With r²SCAN+rVV10, we obtain for D023 ZrAl3 (space group I4/mmm) a calculated bandgap energy of 0.00 eV. In the lab, it shows a band gap of 0 eV (tetragonal, a metal, no gap). Calculations on BaTeSe (space group Fmmm, orthorhombic) (+1% biaxial strain in the (010) plane) with HSE06@PBE yield a calculated bandgap energy of 1.05 eV.